We ran PBEsol + SOC + Landauer transport on Mg at the Σ5 (310)[001] symmetric tilt grain boundary of Ir (fcc) (substituting for Ir, 4.28 solute atoms per nm²) (remark: the same calculation in r2SCAN missed its lab check on pure metals' clean boundaries; the solute changed the boundary's structure; may not be converged) and found that its specific resistance added to the clean boundary's is -0.038 fΩ m², its specific resistance is 0.788 fΩ m², its mean electron reflection probability is 60.6 % and its Landauer conductance per area is 0.7689 ×10¹⁵ S/m². When P at the Σ9 (114)[1$\bar{1}$0] symmetric tilt grain boundary in bcc W (interstitial, 2.35 solute atoms per nm²) is calculated with PBEsol + Landauer transport (remark: the same calculation in r2SCAN missed its lab check on pure metals' clean boundaries; the functionals differ widely on the added resistance; may not be converged), the specific resistance added to the clean boundary's is 0.27 fΩ m², the specific resistance is 1.49 fΩ m², the mean electron reflection probability is 58.6 % and the Landauer conductance per area is 0.3935 ×10¹⁵ S/m². We ran LAK + Landauer transport on Ni at the Σ9 (111)/(-1-15)[1-10] asymmetric tilt grain boundary in fcc Cu (substituting for Cu, 1.0 solute atoms per nm²) (remark: the same calculation in r2SCAN missed its lab check on pure metals' clean boundaries; a lower structure may exist; the solute hardly binds there; the solute's site lies off the boundary plane; may not be converged) and found that its specific resistance added to the clean boundary's is 0.007 fΩ m², its specific resistance is 0.153 fΩ m², its mean electron reflection probability (incident from the (111) grain) is 14.2 %, its mean electron reflection probability (incident from the (-1-15) grain) is 15.0 % and its Landauer conductance per area is 0.9571 ×10¹⁵ S/m². When Mg at the Σ3(112)[1$\bar{1}$0] symmetric tilt GB in fcc Rh (substituting for Rh, 2.83 solute atoms per nm²) is calculated with LAK + Landauer transport (remark: the same calculation in r2SCAN missed its lab check on pure metals' clean boundaries; may not be converged), the specific resistance added to the clean boundary's is 0.115 fΩ m², the specific resistance is 0.463 fΩ m², the mean electron reflection probability is 51.9 % and the Landauer conductance per area is 1.122 ×10¹⁵ S/m². We ran r2SCAN + Landauer transport on the CsCl-type NiAl Σ3 (111)[1$\bar{1}$0] symmetric tilt boundary with Mg replacing Al (3.52 solute atoms per nm²) (remark: this method missed its lab check on pure metals' clean boundaries; may not be converged) and found that its specific resistance added to the clean boundary's is 0.267 fΩ m², its specific resistance is 0.967 fΩ m², its mean electron reflection probability is 51.1 % and its Landauer conductance per area is 0.5283 ×10¹⁵ S/m². When the Cu-doped Σ3 (111)[1$\bar{1}$0] coherent twin grain boundary of fcc Al (substituting for Al, 2.89 solute atoms per nm²) is calculated with LAK + Landauer transport (remark: the same calculation in r2SCAN missed its lab check on pure metals' clean boundaries; the solute hardly binds there; the solute's site lies off the boundary plane; the functionals differ widely on the added resistance; may not be converged), the specific resistance added to the clean boundary's is -0.008 fΩ m², the specific resistance is 0.127 fΩ m², the mean electron reflection probability is 14.8 % and the Landauer conductance per area is 1.169 ×10¹⁵ S/m². When Cl at the (10$\bar{1}$3)[1$\bar{2}$10] symmetric tilt grain boundary in hcp Ru (substituting for Ru, 4.5 solute atoms per nm²) is calculated with PBEsol + Landauer transport (remark: the same calculation in r2SCAN missed its lab check on pure metals' clean boundaries; may not be converged), the specific resistance added to the clean boundary's is 0.297 fΩ m², the specific resistance is 0.617 fΩ m², the mean electron reflection probability is 51.9 % and the Landauer conductance per area is 0.8411 ×10¹⁵ S/m².